Computed values

gaseous Ru(CO)4(PH3), name: tetracarbonyl(phosphine)ruthenium by ωB97X-D3(BJ) => net Hirshfeld charge on the Ru atom 0.11 e, lowest net charge of one carbonyl ligand from Hirshfeld population analysis -0.10 e, highest q_Hirshfeld among the carbonyl ligands -0.02 e, total Hirshfeld charge q of the PH3 moiety 0.12 e
bare Co(0001), reaction [C2H3O2]* + Hf(NMe2)4 → NMe2* + [C2H3O2]Hf(NMe2)3* (Hf(NMe2)4 = tetrakis(dimethylamido)hafnium) at a full inhibitor layer of acetic acid (bound by AcOH → C2H3O2* + ½ H2; 6.8 per nm²), 1.47 nm² cell by r2SCAN+rVV10 (remark: not checked against measurements; from a constrained structure, not a true saddle) => TS energy relative to separated reactants 2.38 eV, transition-state energy relative to the adsorbed state 2.85 eV
hydroxylated m-ZrO₂(-111) (4.5 bridging OH nm⁻²), reaction OH* + EtSH → SEt* + H2O (surface group's replacement), slab model with a 1.33 nm² lateral cell by RPBE//r2SCAN+rVV10 (remark: not checked against measurements; the product isn't quite the equation's) => E_rxn (separated products vs. separated reactants) 0.24 eV, product-complex energy relative to the separated reactants (products adsorbed, not yet desorbed) -0.34 eV, desorption energy of the volatile product 0.58 eV
N(CH₃)₂-covered Al/Co-terminated CoAl(110), slab area 0.91 × 10⁻¹⁴ cm² per cell by rev-vdW-DF2 (remark: the surface itself rearranges; at best metastable in rev-vdW-DF2; a forced packing, past saturation; lies above a mixture of thinner and denser layers in rev-vdW-DF2) => surface work function at 7.7 adsorbates/nm² 3.31 eV, Bader net charge per adsorbed species (mean) at 7.7/nm² -0.71 e
a shorted capacitor of wurtzite ZnO (0001) between Rh(111) electrodes, 8 cation planes thick, fcc Rh strained to fit the film, abrupt single-domain model by spin-polarized r2SCAN+rVV10 on geometries relaxed without spin (remark: the same calculation in HSE06 missed its lab check; carriers spilled into the film in r2SCAN+rVV10, so barriers and fields reflect a pinned band edge, not the interface) => conduction-band offset from the electrode Fermi level (P away from the interface) -0.35 eV, n-type SBH (polarization into the interface) 0.35 eV, EF − EV at the interface that the polarisation points away from 1.54 eV, hole SBH at the interface on the head side of the polarization vector 0.84 eV
surface reaction Ru(CO)₂_ads → Ru(CO)_ads + CO_ads over Ru(0001) by harmonic transition-state theory on RPBE//rev-vdW-DF2 => 200 °C forward rate constant, log10(k/s⁻¹) 12.1, 300 °C forward rate constant, log10(k/s⁻¹) 12.4, 400 °C forward rate constant, log10(k/s⁻¹) 12.6, log10 of the backward rate constant in site⁻¹ s⁻¹ at 300 °C and unit coverages 9.3
S + Br system (two neutral atoms in free space), lowest electronic state found, head-on collision, vs. center-of-mass energy by scalar-relativistic ωB97M-V (remark: not checked against measurements) => r_min at 1000 eV 0.519 Å, r_min at 3000 eV 0.343 Å
bare (110) face of tungsten, MoCl5 adsorbed on a full inhibitor layer of benzaldehyde (bound by benzaldehyde → C7H5O* + ½ H2; 2.0 per nm²), 1.48 nm² supercell, gas pressure 10 Pa by transition-state theory on rev-vdW-DF2//r2SCAN+rVV10 (remark: not checked against measurements; with estimated vibrations) => log10 of the equilibrium fractional coverage by the intact molecule at 400 °C, ignoring reactions -1.8
amorphous Ta₂O₅ with 4.7 OH per 100 Å² of surface, reaction O-H* + Ru(tmm)(CO)3 → O-Ru(CO)3(tmm·H)* (Ru(tmm)(CO)3 = tricarbonyl(trimethylenemethane)ruthenium) at a full inhibitor layer of bis(dimethylamino)dimethylsilane (bound by SiMe2(NMe2)2 + H* → SiC4H12N* + C2H7N; 3.1 per nm²), 1.27 nm² of surface per supercell by r2SCAN+rVV10 (remark: not checked against measurements; from a constrained structure, not a true saddle; one patch of a glass that a learned potential made; the slab has a lower form; the true top may be higher) => TS energy relative to separated reactants 2.15 eV, transition-state energy relative to the adsorbed state 2.60 eV, shift of the transition-state energy by the inhibitor, inhibited less uninhibited surface, each at its best site 1.89 eV
wurtzite Al₀.₈₃Sc₀.₁₇N with 8.33% Gd on the cation sublattice, stress-free, one Al₃₆Sc₈Gd₄N₄₈ SQS, homogeneous ferroelectric reversal along the path through the layered-hexagonal nonpolar reference by r2SCAN => spontaneous polarization Ps (half the switched charge along c) 115.8 μC/cm²
non-crystalline In–Ga–Zn oxide with [In]:[Ga]:[Zn] = 1:4:1, O atom (bonded to 3 Ga; 2.85 Å from the defect) at an O vacancy (charge +2; the missing O was bonded to 3 Ga; nearest metals Ga at 2.0 Å, Ga at 2.1 Å, Ga at 2.2 Å, Ga at 2.9 Å and Ga at 3.5 Å) by HSE06 on r2SCAN geometries (remark: such values missed their lab check; a learned potential made the glass; includes a lasting rearrangement of the glass) => ¹⁷O quadrupolar coupling constant C_Q 5.57 MHz
In-Ga-O in the amorphous phase (In:Ga at. ratio 1:1), O atom (bonded to 2 In and 1 Ga; 1.76 Å from the defect) at interstitial H (charge -1; as a hydroxyl; nearest metals Ga at 2.4 Å, Ga at 2.5 Å, In at 2.7 Å, In at 2.7 Å and Ga at 2.7 Å) by r2SCAN (remark: such values missed their lab check; a learned potential made the glass; metals trap two of the electrons, and in HSE06 such forms are almost never as stable as charge +1; includes a lasting rearrangement of the glass) => ¹⁷O quadrupolar coupling constant C_Q 2.57 MHz, asymmetry parameter of the nuclear quadrupole interaction 0.42
LuOs2Si2 in I4/mmm, r2SCAN structure by HSE06 => product of bulk resistivity and electron mean free path for current along a, with constant mean free path 15.1 ×10⁻¹⁶ Ω m², c-axis ρ₀λ figure of merit in the constant-mean-free-path approximation 9.90 ×10⁻¹⁶ Ω m², resistivity × mean free path (constant MFP, based on direction-averaged conductivity) 12.9 ×10⁻¹⁶ Ω m²
reaction IrO₃(g) → IrO₂(g) + O(g) by r2SCAN-D4//ωB97X-D3(BJ) (remark: not checked against measurements) => bond dissociation energy (BDE) at 0 K 5.06 eV
H-transfer step from adsorbed CHCHC to the Ni(111) surface, CHCHC* → CCHC* + H* by harmonic transition-state theory on r2SCAN+rVV10//rev-vdW-DF2 (remark: the same calculation in rev-vdW-DF2 missed its lab check on barriers) => 200 °C forward rate constant, log10(k/s⁻¹) 5.6, 300 °C forward rate constant, log10(k/s⁻¹) 7.0, 400 °C forward rate constant, log10(k/s⁻¹) 7.9, log10 of the backward rate constant in site⁻¹ s⁻¹ at 300 °C and unit coverages 7.7
BN in F-43m, interstitial Si by HSE06 => shortest Si–N bond length, q = +4 1.64 Å